Simulation summary

r²SCAN+U gives NiAc2O4 [No. 139] an O 2p orbital occupancy per atom of 4.8 and a DOS-weighted average of E − E_VBM over occupied O 2p states of -2.57 eV.
r²SCAN+rVV10 predicts that YBaTe2 [No. 166] has a Ba 5p orbital occupancy per atom of 6.0, a DOS-weighted average of E − E_F over occupied Ba 5p states of -14.77 eV, an Y 4d orbital occupancy per atom of 2.1, a Te 5s orbital occupancy per atom of 1.7, a DOS-weighted average of E − E_F over occupied Te 5s states of -12.25 eV and a Te 5p orbital occupancy per atom of 4.9.
r2SCAN meta-GGA gives In2Cu2O5 [No. 33] a Cu 3d orbital occupancy per atom of 9.2, a DOS-weighted average of E − E_VBM over occupied Cu 3d states of -2.29 eV, an In 5s orbital occupancy per atom of 0.6, a DOS-weighted average of E − E_VBM over occupied In 5s states of -5.85 eV, an In 5p orbital occupancy per atom of 0.7 and a DOS-weighted average of E − E_VBM over occupied In 5p states of -4.32 eV.
r²SCAN+U gives MgFe2(PO4)2(OH)2·8H2O [P-1] an O 2p orbital occupancy per atom of 5.1 and a DOS-weighted average of E − E_VBM over occupied O 2p states of -3.32 eV.